DFT results

| Compound | System | Method | Remark | Smallest-magnitude principal value of the ²⁹Si hyperfine tensor [MHz] | ²⁹Si hyperfine parameter A<sub>2</sub> (principal values ordered by magnitude) [MHz] | ²⁹Si A-tensor eigenvalue of greatest magnitude [MHz] |
|---|---|---|---|---|---|---|
| Si | C at an interstitial site complexed with Ge at a substitutional site, charge -1, spin 1/2, about Cs symmetry, nucleus: Si with 1 C at 1.80 Å, 2 Si at 2.32 Å and 1 Ge at 2.47 Å, 3.02 Å from the atom with the most spin | HSE06 hybrid DFT | the isotropic part lacks core polarization | -65.5 | -66.3 | -69.7 |